Simulation summary

crystal & case & theory & remark & nearest-neighbour distance from the molecule's O to surface Ti [Å] & elevation of the precursor's Ru above the highest non-hydrogen atom of the undisturbed layer [Å] & net molecular charge in the adsorbed state (Bader partitioning) [e] \\
\hline
clean TiN(100) & RuO4 adsorbed on a full inhibitor layer of 1,3-dimethylimidazol-2-ylidene (bound by IMe → C5H7N2* + ½ H2; 3.4 per nm²), less one molecule per cell,, in-plane cell area 1.78 nm² & r²SCAN+rVV10 & its electronic state is in doubt & 1.78 & -1.8 & -2.17 \\